Computed values

Compound  Space group  Case  Functional  Remark  Result  experiment
Fe$_2$Mn  No. 12  uniaxial ε_[010] = +3%, ε$_⊥$ = 0  DFT (r2SCAN)  -  density of states within about 0.4 eV of the Fermi level 0.948 states/eV per atom; largest spin moment on one atom 2.413 μB  -
Cr$_3$Fe$_7$Ni$_2$Pd$_2$  No. 99  -  DFT (PBEsol)  doubtful  formation energy 0.09 eV per atom  -
ordered Hf$_{0.75}$Zr$_{0.25}$N  No. 221  -  PET-MAD-S 1.6 (machine-learned potential)  without LO-TO splitting  highest zone-center phonon frequency 501 cm⁻¹  -
Pb$_3$Cd$_2$Se$_5$  No. 166  -  DFT (PBEsol)  -  volume 25.8 Å³ per atom  -
Fe2PtNi3  P4/mmm  -0.8% biaxial strain in the (001) plane  DFT (PBEsol)  -  density of states within about 0.2 eV of the Fermi level 1.028 states/eV per atom; spin polarisation near the Fermi level -48.63 %; largest spin moment on one atom 2.639 μB; energy relative to the unstrained cell 1.274 meV/atom; mean in-plane stress, positive in tension -2.485 GPa  -
SnO  P63mc  -  r2SCAN+rVV10  -  theoretical smallest direct gap 1.833 eV  SnO (P4/nmm): smallest direct gap = 2.27 eV
Y$_2$Ga$_2$Si$_2$N  No. 139  -  DFT (PBEsol)  -  formation energy -0.51 eV per atom  -
MgZn$_2$InGaO$_6$  No. 6  +1% biaxial strain parallel to (001)  PBE0@PBE  doubtful: the step to a band edge, which was taken from another method's bands, may not hold here  theoretical band gap 3.38 eV  -
C12H4P2Se2  P-1  -  rVV10  -  hole mass (harmonic mean over directions) 1.668 m_e  -
Ti$_4$InC$_2$O  No. 187  -  DFT (PBEsol)  -  density of states within about 0.2 eV of the Fermi level 0.366 states/eV per atom; shear modulus (Hill average) 126.0 GPa; Young's modulus (Hill average) 305.7 GPa; elastic constant C11 373.4 GPa; elastic constant C12 88.83 GPa; elastic constant C13 83.34 GPa  -
Ca$_3$MgZn$_2$N$_2$P$_2$  No. 6  -  PET-OMat-S (machine-learned potential)  -  volume 17.9 Å³ per atom  -
Ca$_6$W$_2$N$_6$O  No. 148  -  AM05  -  theoretical smallest direct gap 1.581 eV  -